Simulation summary

1. Ge4 Si4 Ta3 W1 (Cm): LDA (remark: doubtful: it includes the strain energy of another functional's geometry) energy of mixing from WGeSi and TaGeSi in the Cm structure -14.12 meV/atom